First-principles data

At the r²SCAN+rVV10 level, the etch step (*Si)3SiH + Br2(g) → (*Si)3SiBr + HBr(g) (Br2 replacing H) on mono-H-terminated Si(111), one H per top-layer Si (1.15 nm² supercell) (remark: this method missed its lab check on barriers; a lower path may exist; other bonds change too; the products lie above the transition state; the saddle covers only part of the step) shows an activation barrier (from the adsorbed state) of 0.67 eV and a transition-state energy (relative to the separated reactants) of 0.35 eV.